Q: What does HSE06 on r²SCAN geometries give for a Zn atom (bonded to 4 O at 1.90 to 2.04 Å) in amorphous Ga-Zn oxide (Ga:Zn = 1:2) (defect-free, quenched sample 4) (remark: such values missed their lab check; a learned potential made the glass; the sign means little, as η is near 1)?
A: The ⁶⁷Zn quadrupolar coupling constant C_Q is 24.9 MHz.

Q: What does HSE06 on r²SCAN geometries give for a Ga atom (bonded to 4 O at 1.78 to 1.95 Å) in a-InGaZnO (In:Ga:Zn = 1:3:6) (melt-quench model no. 6, without defects) (remark: such values missed their lab check; a learned potential made the glass)?
A: The ⁷¹Ga QCC (C_Q) is -31.2 MHz.

Q: What does rev-vdW-DF2//r²SCAN+rVV10 give for the etch step *Ga + *NH2 + HI(g) → *Ga-I + NH3(g) (HI turning NH2 into NH3) on GaN(0001), with NH2 on three in four of the top Ga atoms and NH3 on the rest (1.05 nm² cell) (remark: not checked against measurements; a higher saddle may lie on the way; the polar slab has an unscreened field; the saddle covers only a later part of the step; the saddle may be that of another motion)?
A: The activation barrier relative to the initial state is 1.01 eV and the ΔE_TS (relative to the separated reactants) is -0.01 eV.

Task: estimate the HSE06 ΔSCF on r²SCAN geometries result for a titanium dopant on an aluminum site in AlAs (charge +1, atom: As with 1 Ti at 2.47 Å and 3 Al at 2.49 to 2.50 Å, 2.5 Å from the defect) (remark: such values missed their lab check; one k-point can split like atoms by about 0.3 eV).
Answer: E_B(As 3d) − E_B(As 3d, perfect crystal) 0.39 eV

Q: What does HSE06 give for a potassium dopant on an aluminum site in ordered Sc0.125Al0.875N [Cm] (chemically ordered alloy, 2a site, 4 N neighbors, mean bond length 1.91 Å)?
A: The shortest K–N bond length, q = -1 is 2.34 angstrom, the distance of the K atom from the lattice site, charge -1 is 0.20 angstrom, the shortest K–N bond length, q = -2 is 2.38 angstrom and the distance of the K atom from the lattice site, charge -2 is 0.09 angstrom.

Task: estimate the r²SCAN molecular dynamics result for one impact of a neutral 25 eV Ar atom on α-cristobalite SiO2(101) with 4.9 single silanols per nm², after adding 2.5 HCl per nm² (incident along the normal, on a line that passes 1.64 Å from O 0.3 Å below the top and 1.97 Å from H at the top, slab at 0 K, at the moment of the greatest force on the projectile) (remark: the total energy wasn't well conserved; one trajectory, not a mean).
Answer: projectile kinetic energy E_k 3.74 eV

Q: What does PBEsol ΔSCF on r²SCAN+rVV10 geometries give for a C atom (bonded to H, 2 C and Hf; one of 5 alike) of intact adsorbed HfCp(NMe2)3 on bare GaAs(110) (coverage 0.74 per nm²) (remark: its lab check passed, but had no case like this)?
A: The E_B(C 1s) (adsorbate-free surface E_vac = 0, calibrated to one experimental line) is 289.93 eV.

Q: What does DD-PBE0 on HSE06 geometries give for a niobium dopant on a hafnium site neighboring an indium dopant on a hafnium site in monoclinic HfO2 [P21/c] (charge +1, spin 1/2, about C1 symmetry, nucleus: O with 2 Hf at 2.14 to 2.23 Å and 1 In at 2.21 Å, with the most spin)?
A: The isotropic ¹⁷O HFCC is -44.3 MHz, the anisotropic ¹⁷O hyperfine coupling constant b (A∥ = a + 2b) is -122 MHz, the nuclear quadrupole coupling constant of ¹⁷O is -13.9 MHz and the integrated spin magnetization in the atom's Voronoi volume is 0.826 electrons.

Task: estimate the ωB97X-D3(BJ) result for the TS for the homogeneous vapor-phase exchange of ligands that converts B(CH3)3 and GeH4 into BH(CH3)2 and GeH3CH3 (singlet PES).
Answer: length of the developing germanium–carbon bond 2.19 angstrom and Mayer bond order of the forming Ge-C bond 0.52

Task: estimate the r2SCAN result for O trapped at a vacancy of V in V2N [P-31m] (O next to 5 V and 2 N, including the vacancy's formation, O taken from O2 gas, removed V referred to the pure element) (remark: not checked against measurements).
Answer: solution energy E_sol excluding zero-point energy -0.71 eV and dissolution energy including zero-point vibrational energy -0.67 eV

Task: estimate the LDA on r²SCAN+rVV10 geometries result for a shorted capacitor of polar (Pca21) Hf0.5Zr0.5O2 (001) between Mo(110) electrodes (8 cation planes thick, ordered alloy, bcc Mo strained to fit the film, abrupt single-domain model, polarization counted from cubic fluorite, with Mo in place of all the outermost cations and 1 O added for each outermost cation at its top interface, polarized toward the top interface) (remark: the same calculation in HSE06 missed its lab check).
Answer: Φ_n (P pointing away from the interface) 1.34 eV, electron injection barrier at the electrode to which the polarization points 1.94 eV, hole barrier height for polarization directed away from the interface 2.67 eV and hole barrier height for polarization directed toward the interface 2.06 eV

Q: What does DD-RSH-CAM give for a niobium dopant on an aluminum site in alpha-AlF3?
A: The 0–0 transition energy for hole capture starting from charge state 0 is 8.78 eV, the Franck-Condon shift d_FC for capture of a hole by a center of charge 0 is 1.56 eV, the avg. phonon energy (h⁺ capture at q = 0) is 88 meV, the Huang–Rhys factor S (lower bound, hole capture, q = 0) is 17.7, the classical barrier ΔE_b for non-radiative hole capture in the 0 charge state is 8.37 eV and the photoluminescence peak energy for radiative recombination of a valence-band hole with the defect in charge state 0 is 7.22 eV.

Q: What does r2SCAN give for GeTe [R3m] (polar rhombohedral structure, in uniaxial strain normal to (0001), lateral lattice held)?
A: The in-plane normal stress along [2-1-10] at maximum stress (tension positive) is 1.71 GPa, the in-plane normal stress component orthogonal to [2-1-10] at the stress maximum (positive if tensile) is 1.71 GPa, the shortest Ge–Te bond length at peak stress among bonds present in the unstrained crystal is 2.82 angstrom and the length of the longest original Ge–Te bond at the stress maximum is 3.66 angstrom.

Task: estimate the r2SCAN result for a potassium dopant on a germanium site in zinc blende Ge0.5Si0.5 [F-43m].
Answer: no. of unpaired electrons for defect charge +1 0.0, no. of unpaired electrons for defect charge 0 1, no. of unpaired electrons for defect charge -1 0.0 and local magnetic moment on the K atom in charge state 0, within its PAW sphere 0.01 μB

Q: What does harmonic transition-state theory on rev-vdW-DF2 give for the reaction MoF* → Mo* + F* on Si-terminated Mo3Si(110) precovered with 14.8 Si per nm² (simulation cell of 1.35 nm² in the surface plane) (remark: this method missed its lab check on clean surfaces' barriers; the surface itself rearranges; the layer rearranges into a higher form than its reference, and a lower one may exist; an adsorbed state may be short-lived; the layer has a lower arrangement that the search missed; the barrier may be too high, as the path starts above the reactants' lowest state; the saddle has no imaginary mode on a rigid slab; a lower path, on which other bonds change too, may exist)?
A: The log10(k_rev/s⁻¹) at 300 °C, per site at unit coverages is 6.3.

Q: What does RPBE//r²SCAN+rVV10 give for the reaction Pd* + 2 Cl* + 2 CH3CN(g) → Pd vacancy + PdCl2(CH3CN)2(g) at a top Pd atom (originally bonded to 4 Cl) on (110) face of alpha-PdCl2 (lateral cell area of 1.55 nm²) (remark: not checked against measurements)?
A: The energy change of the overall reaction per etched atom is 0.33 eV.

Q: What does r2SCAN give for an oxygen vacancy defect neighboring a nitrogen dopant on an oxygen site in hexagonal La2O3 [P-3m1] (q = 0, 4- and 6-fold O sites, Cs symmetry)?
A: The ⟨d(N–La)⟩ over 3 La neighbors of the defect N is 2.342 angstrom and the total spin magnetic moment is 1 μB.

Q: What does PBEsol ΔSCF on HSE06+D3(BJ) geometries give for an added F atom (bonded to 2 W at 2.09 to 2.14 Å with an angle of 96°; 2.0 Å into the monolayer WSe2 from the interface) at a Se vacancy with added 2 F (charge -2; 1.2 Å into the monolayer WSe2 from the interface) in a stack of amorphous HfO2 on monolayer WSe2 (remark: atoms' shifts narrowly missed their lab check; one small model of the interface)?
A: The F 1s BE with respect to the VBM of monolayer WSe2 (calibrated to one measured peak) is 683.60 eV.

Q: What does r²SCAN+rVV10 give for the etch step (*N)3Si(NH2) + HF(g) + H2O(g) → (*N)3SiF + H2O(g) + NH3(g) (HF replacing NH2, with H2O as the proton's relay) on β-Si3N4(10-10) slab capped with 4.5 NH2/nm² and 4.5 NH/nm² (periodic slab with a lateral area of 1.32 nm²) (remark: a proton is already shared or passed in the adsorbed state)?
A: The zero-point energy correction to the barrier relative to the adsorbed reactant is -0.04 eV and the zero-point vibrational energy (ZPVE) correction to the coadsorption energy of the two unreacted molecules is 0.21 eV.

Task: estimate the rev-vdW-DF2 result for the band of the Zn-C stretch of CH2 bonded to C and Zn (one mode per cell) at the reacting site before the step ZnEt* → Zn* + Et* (earlier: ZnEt2 dissociates at its bond to Et) on clean Ir(111) surface (lateral cell size 1.0 nm²) (remark: such values missed their lab check in r2SCAN+rVV10).
Answer: wave number (harmonic) 501 cm⁻¹

Q: What does ωB97X-D3(BJ) give for the reactant complex of the gas-phase abstraction Si(CH3)3(N(CH3)2) + Br → Si(CH2)(CH3)2(N(CH3)2) + HBr (doublet)?
A: The scissile C–H bond distance is 1.10 angstrom, the Mayer bond index of the C-H bond that the reaction cleaves is 0.92, the d(Br–H) for the bond formed by the reaction is 3.03 angstrom and the Mayer bond order (MBO) of the Br–H bond created during the reaction is 0.00.

Q: What does HSE06 on r²SCAN geometries give for an O atom (neighbours Ga at 1.85 Å (which has 3 O), In at 2.15 Å (5 O), In at 2.32 Å (5 O), In at 2.34 Å (5 O); 2.86 Å from the defect) at an O vacancy holding one H (charge 0; as H on metal; the missing O was bonded to 2 In and 2 Zn; nearest metals Zn at 1.8 Å, In at 2.1 Å, Zn at 2.5 Å, In at 2.5 Å and Zn at 3.7 Å) in amorphous In-Ga-Zn oxide (In:Ga:Zn = 3:1:1) (remark: not checked against measurements; a learned potential made the glass; it may ionize in a larger cell; this form is never the stable one in HSE06)?
A: The ¹⁷O isotropic hyperfine coupling constant is -65.6 MHz, the smallest-magnitude principal value of the ¹⁷O hyperfine tensor is -56.7 MHz, the ¹⁷O hyperfine principal value (intermediate in magnitude) is -57.0 MHz and the principal ¹⁷O HFCC (largest in magnitude) is -83.1 MHz.

Q: What does LDA on r²SCAN+rVV10 geometries give for a freestanding (100)-oriented ZrO2 thin film 6 cation layers thick, cut from the ferroelectric orthorhombic Pca2_1 phase (polar c axis, 1 × (3 O → 2 N) per 26 Å² cell on each surface) (remark: not checked against measurements)?
A: The abs(E_vac(top face) − E_vac(bottom face)) is 0.00 eV.

Q: What does r2SCAN give for B on Ta's site in amorphous Ta40W35Si25 (mean over sites) (remark: a learned potential made the glass)?
A: The Bader charge of B is -1.14 e, the volume assigned to boron by Bader partitioning of the charge density is 12.1 Å3, the m_B is 0 μB and the nearest-neighbour distance from B is 2.14 angstrom.

Task: estimate the RPBE//rev-vdW-DF2 result for HCHO on EtCp-precovered Rh(111) (1.9 EtCp/nm²) (simulation cell of 1.57 nm² in the surface plane) (remark: the same calculation in rev-vdW-DF2 missed its lab check on clean surfaces).
Answer: adsorption energy ΔE_ads (exothermic negative) -0.09 eV

Q: What does HSE06 on r²SCAN geometries give for an In atom (with a share of the trapped electrons; neighbours O at 2.11, 2.22, 2.35, 2.45 and 2.49 Å; nearest metal In at 2.74 Å; 5.95 Å from the defect) at interstitial H (charge -1; as a hydroxyl; nearest metals Ga at 2.3 Å, Zn at 2.5 Å, Zn at 3.0 Å, In at 3.2 Å and Zn at 3.4 Å) in amorphous In-Ga-Zn oxide (In:Ga:Zn = 1:3:2) (remark: such values missed their lab check, which had only other elements; a learned potential made the glass; metals trap two of the electrons, and in HSE06 such forms are almost never as stable as charge +1)?
A: The C_Q (e²qQ/h) of ¹¹⁵In is -447 MHz and the electric field gradient asymmetry parameter is 0.75.

Task: estimate the harmonic transition-state theory on r²SCAN+rVV10//rev-vdW-DF2 result for the reaction NH2* + O* → NH* + OH* on Al-terminated D023-ZrAl3(110) (remark: the same calculation in rev-vdW-DF2 missed its lab check on barriers).
Answer: log10 of the forward rate constant in site⁻¹ s⁻¹ at 200 °C and unit coverages -0.8, log10 of the forward rate constant in site⁻¹ s⁻¹ at 300 °C and unit coverages 1.6, log10 of the forward rate constant in site⁻¹ s⁻¹ at 400 °C and unit coverages 3.3 and log10(k_rev/s⁻¹) at 300 °C, per site at unit coverages 7.0

Q: What does PBE0-D3(BJ)/SMD//B3LYP-D4 with no outer waters give for the uptake of one C6H15NO3 molecule by [TaO(OH)3(H2O)2](aq) to produce [Ta(C6H12NO3)(OH)2](aq) with loss of 4 H2O (ligand, in any protonation state: triethanolamine) (remark: not checked against measurements, and ωB97M-V/SMD's mean absolute error on binding constants is 9.3 log units)?
A: The log K at 25 °C is 15.7.

Task: estimate the harmonic transition-state theory on RPBE//rev-vdW-DF2 result for the reaction H2* → 2 H* on Ru(0001) precovered with 3.1 Me-amd per nm² (1.59 nm² cell, Me-amd: N,N'-dimethylacetamidinate) (remark: no saddle was found on the path).
Answer: log10(k_rev/s⁻¹) at 300 °C, per site at unit coverages 6.3 and log₁₀ of the reaction probability per gas-surface collision at 300 °C, without blocking by the layer -2.3

Q: What does r2SCAN give for an H atom (of a hydroxyl; nearest O at 0.973 and 2.02 Å; its O has Ga at 1.83 Å (which has 4 O), In at 2.19 Å (6 O)) at interstitial H (charge -1; as a hydroxyl; nearest metals Ga at 2.3 Å, In at 2.6 Å, In at 2.8 Å, In at 2.8 Å and Ga at 3.0 Å) in a-InGaZnO (In:Ga:Zn = 3:1:2) (remark: such values missed their lab check, which had only other elements; a learned potential made the glass; it may ionize in a larger cell; metals trap two of the electrons, and in HSE06 such forms are almost never as stable as charge +1)?
A: The ²H quadrupole coupling constant C_Q is 0.263 MHz and the electric field gradient asymmetry parameter is 0.06.

Q: What does r²SCAN+rVV10 give for the reaction CBr4(g) → CBr3* + Br* (dissociative adsorption; CBr3 goes to the In atom and Br to the N atom) at two bonded surface atoms (bare In and bare N) on clean InN (10-10) (1.61 nm² slab cell)?
A: The ZPE correction to the activation barrier, relative to the adsorbed state is -0.03 eV, the zero-point vibrational energy (ZPVE) correction to the TS energy, relative to the separated reactants is -0.03 eV, the zero-point vibrational contribution to ΔE_ads in the pre-reaction state is 0.01 eV and the ZPE contribution to the overall reaction energy, from the separated reactants to the product is 0.00 eV.

Q: What does RPBE//r²SCAN+rVV10 give for the reaction O-H* + Ta(NMe2)5 → O-Ta(NMe2)4* + HNMe2 (first ligand exchange) on hydroxylated wurtzite ZnO (10-10) with terminal OH, bridging OH and H2O densities of 3.0, 3.0 and 3.0 nm⁻² respectively (1.34 nm² slab cell) (remark: not checked against measurements)?
A: The energy of adsorption before reaction, with negative values for bound states is 1.57 eV, the overall reaction energy, from separated reactants to separated products is 0.66 eV, the reaction energy for the lowest-energy site found, between separated reactants and separated products is -0.06 eV, the reaction energy to the adsorbed product state, referenced to the separated reactants, before desorption is 1.28 eV and the E_des of the gaseous product is -0.62 eV.